| Crystal | System | Functional | Remark | Surface segregation energy from a substitutional site in bulk Mo, solute left at its as-cleaved site (negative if bound) [eV] |
|---|---|---|---|---|
| Pd segregated at the Σ5 (210)[001] symmetric tilt grain boundary in bcc Mo | solute coverage of one atom per 0.89 nm² | r²SCAN | not checked against measurements | -1.24 |